Experiment gives NbO (Pm-3m) a cohesive energy of 7.3 eV per atom (heat of atomization of crystalline solid). Experiment gives NbO (cubic, Pm-3m) a density of 7.3 g/cm³ (theoretical density). At the PBE level, niobium monoxide (space group P-62m) shows a crystallographic density D_x of 7.60 g/cm³, a ΔE vs. competing phases of 424 meV per atom, an atomization energy per atom of 6.65 eV atom⁻¹ and an electronic DOS g(E_F) of 0.83 per eV per atom.